Simulation summary

Compound  Symmetry  System  Functional  Remark  Result  experimental value
CaMgS<sub>2</sub>  R-3m, #166  -  hybrid DFT (HSE06)  -  calculated direct gap E<sub>g</sub>^dir 4.75 eV  -
Na<sub>4</sub>Hf<sub>3</sub>Ti<sub>9</sub>N<sub>16</sub>  Pm, #6  -  DFT (r2SCAN)  -  magnetization M 0.00 μB/atom  -
Zn<sub>2</sub>In<sub>2</sub>O<sub>5</sub>  R3m, #160  -  hybrid DFT (HSE06)  -  calculated direct gap E<sub>g</sub>^dir 2.47 eV; calculated fundamental gap including spin–orbit effects 2.46 eV; ρ<sub>calc</sub> 6.29 g/cc; formation energy ΔE<sub>cp</sub> relative to the most competing phases 86 meV per atom  Zn2In2O5 (phase not stated): band gap 2.9 eV (3.6e+20 carriers per cm³)
CrSi<sub>11</sub>O<sub>25</sub>(100) surface  P2, #3  NSP calculation  DFT (r2SCAN)  may be polar  surface energy 1.34 J m-2  -
Ti2CuHg  P4/nmm  -  DFT (r2SCAN)  -  bulk modulus B<sub>0</sub> 121 GPa  -
Pt<sub>3</sub>Bi<sub>2</sub>Sb(190) surface  Cmcm, #63  -  DFT (PBEsol)  -  WF 4.45 eV  -
Mg8Mo16O31N  Cm  -  r2SCAN+U  -  magnetization M 0.09 μB/atom  -
RbMgBi  P4/nmm, #129  -  r2SCAN+rVV10  -  ρ<sub>calc</sub> 5.02 g/cc; formation energy ΔE<sub>cp</sub> relative to the most competing phases -148 meV per atom; atomization energy per atom 2.35 eV per atom  -